baddeleyite (ZrO2), Ca substituting for Zr neighboring Nb substituting for Zr, charge -1 by r2SCAN meta-GGA (remark: such values missed their lab check, which had only other elements) => initial-state ΔBE(Zr 3d) vs. defect-free crystal (single atom at r = 3.1 Å from defect center) -0.36 eV, initial-state ΔBE(Zr 3d) vs. defect-free crystal (single atom at r = 4.2 Å from defect center) -0.37 eV